r2SCAN+rVV10 gives orthorhombic Pca2_1 HfO2:Sr (3.12% of cation sites) with compensating vacancies on 1.56% and additional uncompensated vacancies on 3.12% of the O sites (fully relaxed, one Hf31SrO61 SQS, uniform switching through the tetragonal P4_2/nmc structure) an anion switching displacement relative to the cations (mean) of 0.541 Å and a path-averaged dynamical charge of the anion of -1.94 e.